Computed values

formula & symmetry & functional & result \\
\hline
C$_{24}$H$_{32}$N$_4$O$_6$ & P$\bar{1}$ & r2SCAN+rVV10 & mean Bader basin volume (C) 8.3 Å³; mean Bader basin volume (H) 5.6 Å³; mean Bader basin volume (O) 17.2 Å³; mean Bader basin volume (N) 14.1 Å³ \\
Rh2AgSi & P4/mmm & r²SCAN & mean Bader basin volume (Rh) 15.8 Å³; mean Bader basin volume (Ag) 16.1 Å³; mean Bader basin volume (Si) 8.5 Å³ \\
ZnNi$_6$Mo & P4/mmm & r²SCAN & mean Bader basin volume (Mo) 12.6 Å³; mean Bader basin volume (Ni) 11.1 Å³; mean Bader basin volume (Zn) 10.7 Å³ \\
PbCaRbF$_7$ & Cmcm & r²SCAN & mean Bader basin volume (Rb) 27.2 Å³; mean Bader basin volume (Ca) 11.3 Å³; mean Bader basin volume (Pb) 12.2 Å³; mean Bader basin volume (F) 16.1 Å³ \\
AlMgLiF$_6$ & P321 & r²SCAN & mean Bader basin volume (Li) 2.9 Å³; mean Bader basin volume (Mg) 4.6 Å³; mean Bader basin volume (Al) 3.0 Å³; mean Bader basin volume (F) 13.2 Å³ \\
CeLa$_2$Cs$_3$Te$_6$ & C2/m & r2SCAN+rVV10 & mean Bader basin volume (Cs) 41.1 Å³; mean Bader basin volume (La) 24.1 Å³; mean Bader basin volume (Ce) 23.3 Å³; mean Bader basin volume (Te) 52.5 Å³ \\
Pt$_4$La$_2$SbAs$_3$ & P$\bar{4}$m2 & r²SCAN & mean Bader basin volume (La) 21.6 Å³; mean Bader basin volume (Pt) 22.3 Å³; mean Bader basin volume (Sb) 20.3 Å³; mean Bader basin volume (As) 18.1 Å³ \\
Bi$_2$Ga$_2$Cs & I4/mmm & r2SCAN+rVV10 & mean Bader basin volume (Cs) 40.1 Å³; mean Bader basin volume (Ga) 22.9 Å³; mean Bader basin volume (Bi) 42.4 Å³ \\
VFrI$_3$ & P6$_3$/mmc & r2SCAN+U+rVV10 & mean Bader basin volume (Fr) 44.2 Å³; mean Bader basin volume (V) 13.1 Å³; mean Bader basin volume (I) 46.2 Å³ \\
Am4Ti4O9S4 & Cm & r²SCAN & mean Bader basin volume (Am) 17.6 Å³; mean Bader basin volume (Ti) 8.0 Å³; mean Bader basin volume (O) 12.6 Å³; mean Bader basin volume (S) 24.1 Å³ \\
Sr2GdIrO6 & P21/c & r²SCAN & mean Bader basin volume (Sr) 16.6 Å³; mean Bader basin volume (Gd) 13.8 Å³; mean Bader basin volume (Ir) 11.2 Å³; mean Bader basin volume (O) 13.6 Å³ \\
Sn$_3$AgCa & Cm & r²SCAN & mean Bader basin volume (Ca) 16.9 Å³; mean Bader basin volume (Ag) 25.6 Å³; mean Bader basin volume (Sn) 31.5 Å³ \\
Au$_5$AgMg$_6$ & Cmmm & r²SCAN & mean Bader basin volume (Mg) 5.8 Å³; mean Bader basin volume (Ag) 25.3 Å³; mean Bader basin volume (Au) 30.2 Å³ \\
Li$_2$RbAsI$_6$ & R$\bar{3}$ & r2SCAN+rVV10 & mean Bader basin volume (Rb) 30.1 Å³; mean Bader basin volume (Li) 4.1 Å³; mean Bader basin volume (As) 18.2 Å³; mean Bader basin volume (I) 49.1 Å³ \\
VW & P4/nmm & r²SCAN & mean Bader basin volume (V) 11.4 Å³; mean Bader basin volume (W) 17.6 Å³ \\
PdRb$_2$I$_6$ & Fm$\bar{3}$m & r2SCAN+rVV10 & mean Bader basin volume (Rb) 29.5 Å³; mean Bader basin volume (Pd) 16.2 Å³; mean Bader basin volume (I) 44.9 Å³ \\
ScZr9In2 & P4/mmm & r²SCAN & mean Bader basin volume (Sc) 13.4 Å³; mean Bader basin volume (Zr) 22.4 Å³; mean Bader basin volume (In) 28.9 Å³ \\
In$_6$Ba$_8$O$_{17}$ & C2/m & r²SCAN & mean Bader basin volume (Ba) 25.3 Å³; mean Bader basin volume (In) 14.1 Å³; mean Bader basin volume (O) 15.5 Å³ \\
Pd$_8$B$_2$As & C2/m & r²SCAN & mean Bader basin volume (Pd) 15.2 Å³; mean Bader basin volume (B) 6.8 Å³; mean Bader basin volume (As) 14.8 Å³ \\
HfMgN$_2$ & Pnma & r²SCAN & mean Bader basin volume (Mg) 5.0 Å³; mean Bader basin volume (Hf) 11.6 Å³; mean Bader basin volume (N) 17.7 Å³ \\
C$_{15}$H$_{11}$Cl$_2$NOS & P$\bar{1}$ & r2SCAN+rVV10 & mean Bader basin volume (C) 9.6 Å³; mean Bader basin volume (H) 6.2 Å³; mean Bader basin volume (O) 17.5 Å³; mean Bader basin volume (N) 10.8 Å³; mean Bader basin volume (S) 25.7 Å³; mean Bader basin volume (Cl) 30.5 Å³ \\
Rb2TiI6 & Fm-3m & r2SCAN+rVV10 & mean Bader basin volume (Rb) 30.7 Å³; mean Bader basin volume (Ti) 10.4 Å³; mean Bader basin volume (I) 47.8 Å³ \\
TaLaO$_4$ & Pbca & r²SCAN & mean Bader basin volume (La) 18.9 Å³; mean Bader basin volume (Ta) 8.9 Å³; mean Bader basin volume (O) 13.8 Å³ \\
TaFeRa$_2$O$_6$ & Fm$\bar{3}$m & r2SCAN+U & mean Bader basin volume (Ra) 23.1 Å³; mean Bader basin volume (Fe) 8.1 Å³; mean Bader basin volume (Ta) 9.0 Å³; mean Bader basin volume (O) 12.6 Å³ \\